## H-transfer step from adsorbed CH2NH to the Mo(321) surface, CH2NH* → CHNH* + H*
r2SCAN+rVV10//rev-vdW-DF2 results
remark: the same calculation in rev-vdW-DF2 missed its lab check
energy barrier for the surface reaction from the adsorbed initial state: 0.49 eV
transition-state energy referenced to the vapour-phase reactant: -2.47 eV

## H-transfer step from adsorbed CH3CHCHCH2 to the Ru(0001) surface, CH3CHCHCH2* → CH2CHCHCH2* + H*
RPBE//rev-vdW-DF2 results
energy barrier for the surface reaction from the adsorbed initial state: 0.47 eV

## reaction RhO(EtCp)* → Rh(EtCp)* + O* on Rh(211)
optB88-vdW//rev-vdW-DF2 results
remark: the same calculation in rev-vdW-DF2 missed its lab check; a bond is so stretched that an adsorbate may be little more than its pieces; the barrier may be far too high, as the path may not begin at the reactant's lowest pose
energy barrier for the surface reaction from the adsorbed initial state: 0.50 eV

## the reaction Ir(CH2CHCH2)(CO)* → Ir(CH2CHCH2)* + CO* on Ir(111)
rev-vdW-DF2 results
remark: this method missed its lab check
energy barrier for the surface reaction from the adsorbed initial state: 0.22 eV

## SiH2I2* → SiHI2* + H* on Si-terminated tetragonal MoSi2(112) with 16.9 preadsorbed Si atoms/nm², A = 1.24 nm²
optB88-vdW//rev-vdW-DF2 results
remark: the same calculation in rev-vdW-DF2 missed its lab check on clean surfaces' barriers; the surface itself rearranges; the layer rearranges into a lower form than its reference; the layer has a lower arrangement that the search missed; counts from the reactant's rearranged layer; a lower path, on which other bonds change too, may exist
energy barrier for the surface reaction from the adsorbed initial state: 0.29 eV
activation energy of the reverse reaction from the separately adsorbed products: 1.65 eV

## surface reaction CH3N(CH2)CH2CH(CH3)O* → CH3CH(O)CH2N(CH2)CH2* + H* on the Ni-terminated δ-Ni2Si(100) surface (axes b < a < c)
rev-vdW-DF2 results
remark: this method missed its lab check
energy barrier for the surface reaction from the adsorbed initial state: 0.70 eV

## the reaction Ti(CH3)(Cp)* → Ti(Cp)* + CH3* on Al-terminated Al3Ti(110)
rev-vdW-DF2 results
remark: this method missed its lab check
energy barrier for the surface reaction from the adsorbed initial state: 0.30 eV